Computed values

## FeCd₁₃ (C2/m)
PET-OMat-S (machine-learned potential) results
lowest zone-center optical phonon frequency (negative if imaginary): 30.05 cm-1

## SrTiO₃ (Pm3̄m), pressurized to 20 GPa
DFT-LDA results
lowest zone-center optical phonon frequency (negative if imaginary): 145.1 cm-1
average high-frequency dielectric constant: 6.138
mean long-wavelength refractive index: 2.478
refractive index difference n_e − n_o: 0.000
observed: SrTiO3 (cubic perovskite, Pm-3m) at ambient pressure: refractive index = 2.38 (single crystal, n0); SrTiO3 (perovskite, Pm-3m) at ambient pressure: electronic permittivity = 5.2; SrTiO3 (phase not stated) at ambient pressure: size of the birefringence = 0.0024 (single crystal, fully 18O-substituted, approximate low-temperature maximum, under 1.40 kV/cm along [110], rotating analyzer)